DFT results

Q: What does r²SCAN give for substitutional O on the Sb site at the Sb-core 30° Shockley partial in GaSb in F4̄3m (Burgers vector 1/6⟨112⟩, line along ⟨110⟩, glide plane (111), core structure: glide set, with its core atoms paired along the line, one defect per 17.3 Å of line)?
A: The nearest-neighbour distance of O in the bulk, charge state -1 is 1.96 Å and the q_Löwdin(O), bulk, defect charge -1 is -0.68 e.

Task: estimate the r²SCAN result for O interstitial at a perfect basal screw dislocation in AlN in P6₃mc (Burgers vector 1/3⟨11-20⟩, line along ⟨11-20⟩, core structure: shuffle set, in the middle of a six-membered ring, one defect per 12.4 Å of line).
Answer: O nearest-neighbour distance at the dislocation core (q = 0) 1.79 Å, q_Löwdin(O) at the dislocation core, defect charge q = 0 -0.80 e, separation between the most favourable binding site and the centre of the dislocation core in charge state 0 1.7 Å and Voronoi excess volume, before segregation, of its most favourable core site at charge 0 1.9 %

Task: estimate the r²SCAN result for interstitial O at the core of the 30° Shockley partial dislocation with B core atoms in BAs in F4̄3m (Burgers vector 1/6⟨112⟩, line along ⟨110⟩, glide plane (111), core structure: glide set, with its core atoms paired along the line, one defect per 13.5 Å of line).
Answer: O nearest-neighbour distance at the dislocation core (q = 0) 1.38 Å, q_Löwdin(O) at the dislocation core, defect charge q = 0 -0.44 e, separation between the most favourable binding site and the centre of the dislocation core in charge state 0 0.2 Å and Voronoi excess volume, before segregation, of its most favourable core site at charge 0 1.8 %

Q: What does r²SCAN give for substitutional O on the P site at the In core of the Lomer edge dislocation in InP in F4̄3m (Burgers vector 1/2⟨110⟩, line along ⟨110⟩, glide plane (001), core structure: 5/7 ring, one defect per 16.7 Å of line) (remark: the crystal between the cell's cores is strongly sheared)?
A: The O nearest-neighbour distance at the dislocation core (q = +1) is 2.18 Å, the q_Löwdin(O) at the dislocation core, defect charge q = +1 is -0.72 e, the separation between the most favourable binding site and the centre of the dislocation core in charge state +1 is 4.0 Å and the Voronoi excess volume, before segregation, of its most favourable core site at charge +1 is -5.5 %.